formula, symmetry, case, theory, remark, E − EFM (FM-initialized reference) [meV per Mn atom]
Mn2CaC2, "Fddd, orthorhombic", spins alternating (010) planes, LDA, doubtful: it includes the strain energy of another functional's geometry, 16.29